* VW₂B₂ (P4/mbm), substitutional C impurity at the B site (C_B), substitution level 1/12: HSE06 energy of substitution 2.2 eV
* LaAuZn₂Si (Imm2): BEEF-vdW electronic density of states near the Fermi level (within about 0.2 eV) 0.365 states/eV per atom
* Mo₇Ag (P4/mmm), neutral Mo vacancy (V_Mo) (site 2 of 3), periodic cell with 32 atoms: r2SCAN mean radial displacement of the defect's first coordination shell (positive outward) -0.083 Å, max. displacement of host atoms 0.084 Å
* Na₂BiInSe₄ (P2/m), neutral Bi-on-Na antisite (Bi_Na) (site 1 of 2), 32-atom host supercell, chemical potentials taken from the elemental phases: PBEsol+D3(BJ) (remark: doubtful: it includes the strain energy of another functional's geometry) defect formation enthalpy ΔHf 2.2 eV
* wurtzite-derived magnesium germanium nitride, substitutional Be impurity at the Ge site (Be_Ge), substitution level 1/8: r2SCAN net μ_spin per cell 2 Bohr magnetons, maximum local spin moment 0.341 Bohr magnetons
* CdHgZn₂Te₄ (Cm): PBEsol isotropic aggregate VS 1.659 km s⁻¹, Debye temperature (elastic) 176.2 K
* Mn₃FeBC₃ (Pm): r2SCAN formation energy from the elements 0.1 eV/atom
* Si₆C₅Ge (Pm), substitutional P impurity at the C site (P_C) (site 5 of 5), doped with 5% phosphorus: r2SCAN+rVV10 electronic density of states near the Fermi level (within about 0.4 eV) 0.103 states/eV per atom